Calculated properties

compound	space group	method	C44 [GPa]
Ag1 Ca2 Ga1 Se4	I-42m, #121	PBEsol	-2.71